First-principles data

According to rSCAN, ZrTiN2 (R-3m) (remark: doubtful: it includes the strain energy of another functional's geometry) has a relative energy vs. the P2/m polymorph of -6.28 meV atom⁻¹.